Simulation summary

formula  case  functional  remark  result
bare ruthenium(0001)  dimethylbis(methylcyclopentadienyl)hafnium adsorbed on a full inhibitor layer of (dimethylamino)trimethylsilane (bound by SiMe3(NMe2) → SiC5H14N* + ½ H2; 1.9 per nm²), 1.57 nm² of surface per supercell  r2SCAN+rVV10  -  min. d(H···H) between adsorbate and inhibitor 2.08 angstrom; height of the precursor's Hf relative to the undisturbed layer's topmost non-H atom 2.8 angstrom; adsorbate net charge from Bader analysis 0.00 e
amorphous SiO2 with a methylated surface, used as a model of SiOCH, having 2.8 Si-CH3 and 1.4 OH per square nanometer  bis(cyclopentadienyl)nickel adsorbed, 1.45 nm² of surface per supercell  r2SCAN+rVV10  one patch of a glass that a learned potential made; the slab may have a lower form  Δμz of the cell on adsorption, with z along the outward normal and positive meaning positive end outward 0.05 e Å; shift in the adsorption energy due to zero-point vibrations 0.03 eV; entropy of adsorption in the harmonic approximation at 250 °C and 1 bar -160 J/(mol K)
amorphous HfO2 with 6.7 OH per nm², carrying the product of O-H* + Ru(C6H6)(chd) → O-Ru(C6H6)(chd·H)*  reaction Ru(C6H6)(chd·H)* + H2 → RuH(C6H6)* + chd·H2, 1.19 nm² cell  r2SCAN+rVV10  not checked against measurements; a lower path may exist; one patch of a glass that a learned potential made; other bonds change too  barrier height measured from the adsorbed state 0.83 eV; saddle-point energy relative to the isolated reactants 0.70 eV
clean (100) surface of TiN  reaction Mo(CO)6 → Mo(CO)5* + CO* at a full inhibitor layer of pivalic acid (bound by tBuCOOH → C5H9O2* + ½ H2; 3.9 per nm²), less one molecule per cell,, 1.78 nm² of surface per supercell  optB88-vdW//r2SCAN+rVV10  not checked against measurements; its electronic state is in doubt  barrier height measured from the adsorbed state 2.87 eV; E(adsorbed products) − E(separated reactants) 0.11 eV
W(110)-(2×1)-O (0.5 ML, threefold hollow sites)  full inhibitor layer of butanethiol (bound by BuSH → C4H9S* + ½ H2), surface cell area 1.70 nm², 5.3 molecules nm⁻²  rev-vdW-DF2//r2SCAN+rVV10  r2SCAN+rVV10 missed its lab check on layers' densities and losses  mean per-molecule reaction energy (ΔE) -1.69 eV
bare cobalt(0001)  tetrakis(dimethylamido)hafnium adsorbed on a full inhibitor layer of butanal (bound by butanal → C4H7O* + ½ H2; 6.1 per nm²), 1.47 nm² of surface per supercell  transition-state theory on optB88-vdW//r2SCAN+rVV10  not checked against measurements; with estimated vibrations  log10 of the molecular desorption rate constant in s⁻¹ at 150 °C 11.2; log10 of the molecular desorption rate constant in s⁻¹ at 250 °C 12.7
amorphous MoO3 with an OH density of 4.1 nm⁻², as a model of native Mo oxide  reaction O-H* + Ru(EtCp)2 → O-Ru(EtCp)* + EtCpH (Ru(EtCp)2 = bis(ethylcyclopentadienyl)ruthenium) at a full inhibitor layer of (dimethylamino)trimethylsilane (bound by SiMe3(NMe2) + H* → SiC3H9* + C2H7N; 2.7 per nm²), less one molecule per cell,, in-plane cell area 1.46 nm², pressure of the gas 10 Pa  transition-state theory on rev-vdW-DF2//r2SCAN+rVV10  not checked against measurements; one patch of a glass that a learned potential made; with estimated vibrations  Arrhenius activation energy for desorption of the gaseous product at 250 °C 1.33 eV; log10[k_des(product) (s⁻¹)] at 250 °C 5.8
Si(100)-(2×1), with one H on each dimer atom, carrying the product of Mo(PhEt)2 → Mo(PhEt)* + PhEt (with further changes of bonds)  reaction MoH2(PhEt)* + H2 → MoH3(PhEt·H)*, 1.18 nm² cell, gas at 10 Pa  transition-state theory on r2SCAN+rVV10  not checked against measurements; a lower path may exist; the precursor's own reaction is doubtful; the product can fall back, so it assumes a further step that takes 1 s  base-10 logarithm of the per-site net rate in s⁻¹ at 150 °C, assuming no competing reactions -16.9; base-10 logarithm of the per-site net rate in s⁻¹ at 250 °C, assuming no competing reactions -15.7; base-10 logarithm of the per-site net rate in s⁻¹ at 350 °C, assuming no competing reactions -14.9; base-10 logarithm of the per-site net rate in s⁻¹ at 450 °C, assuming no competing reactions -14.3
amorphous Al2O3 surface bearing 7.2 OH groups per nm²  reaction O-H* + Ru(EtCp)(dmpd) → O-Ru(dmpd)* + EtCpH (Ru(EtCp)(dmpd) = (2,4-dimethylpentadienyl)(ethylcyclopentadienyl)ruthenium), in-plane cell area 1.11 nm², pressure of the gas 10 Pa  transition-state theory on ωB97M-V//r2SCAN+rVV10  r2SCAN+rVV10 missed its lab check on sticking probabilities; crowded by its periodic images; one patch of a glass that a learned potential made; the slab has a lower form  log10(k/s⁻¹) from the adsorbed state at 250 °C -8.1
bare copper(111)  reaction CoCp(CO)2 → Co(C5H5)(CO)* + CO* (CoCp(CO)2 = dicarbonyl(cyclopentadienyl)cobalt), 0.88 nm² of surface per supercell  optB88-vdW//r2SCAN+rVV10  r2SCAN+rVV10 missed its lab check on barriers; a structure isn't fully relaxed  barrier height measured from the adsorbed state 0.32 eV; saddle-point energy relative to the isolated reactants -0.64 eV
AlN(0001), with NH2 on three in four of the top Al atoms and NH3 on the rest, carrying the product of N-H* + Ru(dmpd)2 → N-Ru(dmpd)* + Hdmpd  reaction Ru(dmpd)* + H2 → RuH* + Hdmpd, 1.00 nm² cell, gas at 10 Pa  transition-state theory on rev-vdW-DF2//r2SCAN+rVV10  not checked against measurements; a structure isn't fully relaxed; the polar slab has an unscreened field; the precursor's own reaction is doubtful; the reference surface relaxed to a lower form  Arrhenius activation energy for desorption of the gaseous product at 250 °C 2.55 eV; log10[k_des(product) (s⁻¹)] at 250 °C -5.2
Ru(0001) surface covered by disordered RuO2 with 3.8 OH/nm² (Ru native-oxide model)  tricarbonyl(trimethylenemethane)ruthenium adsorbed on a full inhibitor layer of butylphosphonic acid (bound by BuPO3H2 + OH* → PC4H10O3* + H2O; 3.8 per nm²), less one molecule per cell,, 1.57 nm² of surface per supercell  optB88-vdW//r2SCAN+rVV10  not checked against measurements; its electronic state is in doubt; one patch of a glass that a learned potential made; the reference layer relaxed to a lower form  energy change on adsorption of the intact molecule (negative if bound) -0.78 eV
non-crystalline Ta2O5 with 4.7 OH nm⁻², on which O-H* + MoO2Br2 → O-MoO2Br* + HBr has taken place  reaction MoO2Br* + H2 → MoHO2* + HBr, 1.27 nm² of surface per supercell  ωB97M-V//r2SCAN+rVV10  not checked against measurements; one patch of a glass that a learned potential made; the adsorbed and transition states count from slightly different forms of the surface; the precursor's own reaction is doubtful; the slab has a lower form  barrier height measured from the adsorbed state 1.72 eV
Cu2O(100) slab with 5.6 bridge-bonded OH per nm² (native Cu oxide model)  reaction Ru(EtCp)2 → C14H17Ru* + H* (by C-H scission, and then H2O leaves to the gas; Ru(EtCp)2 = bis(ethylcyclopentadienyl)ruthenium) at a full inhibitor layer of 3-hexyne (bound by hexyne + H* → C6H11*; 2.8 per nm²), in-plane cell area 1.43 nm², pressure of the gas 10 Pa  transition-state theory on HSE06-D3(BJ)//r2SCAN+rVV10  not checked against measurements; from a constrained structure, not a true saddle; the highest top is that of the by-product's leaving; with estimated vibrations  Ea(from adsorbed state, 250 °C) in the Arrhenius rate law 2.59 eV; log10(k/s⁻¹) from the adsorbed state at 250 °C -10.9; log10 of the probability of reaction per gas-surface collision at 250 °C -23.0
amorphous Si3N4 with 4.3 NH2 and 4.3 NH per nm², carrying the product of N-H* + Ru(dmpd)2 → N-Ru(dmpd)* + Hdmpd  reaction Ru(dmpd)* + H2 → RuH* + Hdmpd, 1.16 nm² of surface per supercell  ωB97M-V//r2SCAN+rVV10  not checked against measurements; a spin crossing wasn't calculated; its edge-sharing tetrahedra may be unusually reactive; one patch of a glass that a learned potential made; the precursor's own reaction is doubtful; the saddle covers only part of the step; the slab has a lower form  barrier height measured from the adsorbed state 0.94 eV; saddle-point energy relative to the isolated reactants 0.71 eV
rutile SnO2(110), hydroxylated (terminal OH: 4.7 nm⁻², bridging OH: 4.7 nm⁻²)  tricarbonyl(2,3-dimethylbutadiene)ruthenium adsorbed, 1.29 nm² of surface per supercell  optB88-vdW//r2SCAN+rVV10  not checked against measurements; sensitive to the slab's thickness  energy change on adsorption of the intact molecule (negative if bound) -0.78 eV